Calculated properties

| Compound | Theory | Volume [A^3/atom] |
|---|---|---|
| spinel CdIn2Se4 | r2SCAN+rVV10 | 26 |